Simulation summary

near-interface O vacancy with F incorporated in an amorphous Al2O3/bixbyite In2O3(001) stack, 0.0 angstroms inside the Al2O3 (amorphous) from interface 2; HSE06 (remark: one site in one model; shallow levels aren't counted); stable charge across the gap of bixbyite In2O3 1 e